{"formula": "Hf1 S1 Se5 Zr2", "sg": "Cm", "xc": "MS1", "remark": "doubtful: it includes the strain energy of another functional's geometry", "ΔH_mix relative to Zr3SSe5 (P31m) and Hf3SSe5 (P31m) [meV/atom]": 0.324}